- Ba6Mg20In3 (R-3m, No. 166), pair: In Mg: a learned potential ML-potential energy change for the most favourable interchange of two atoms (ML-relaxed cells, not DFT-relaxed) -0.03 eV, machine-learned potential energy difference, lowest competing ordering minus the given structure, in cells relaxed by that potential and not by DFT (smallest cells, or any size if clearly below that structure) -3 meV per atom
- gadolinium titanium tantalate (Pna2_1, No. 33), pair: Ta Ti: a learned potential ML-potential energy change for the most favourable interchange of two atoms (ML-relaxed cells, not DFT-relaxed) 0.15 eV, machine-learned potential energy difference, lowest competing ordering minus the given structure, in cells relaxed by that potential and not by DFT (smallest cells, or any size if clearly below that structure) 1 meV per atom
- Cr2Ti2O7 (P-1, No. 2), pair: Cr Ti: a learned potential ML-potential energy change for the most favourable interchange of two atoms (ML-relaxed cells, not DFT-relaxed) 0.09 eV, machine-learned potential energy difference, lowest competing ordering minus the given structure, in cells relaxed by that potential and not by DFT (smallest cells, or any size if clearly below that structure) 1 meV per atom
- Hf2ZrTi2Os5Ir5Al5 (C2, No. 5), pair: Ir Os: a learned potential ML-potential energy change for the most favourable interchange of two atoms (ML-relaxed cells, not DFT-relaxed) 0.04 eV, machine-learned potential energy difference, lowest competing ordering minus the given structure, in cells relaxed by that potential and not by DFT (smallest cells, or any size if clearly below that structure) 1 meV per atom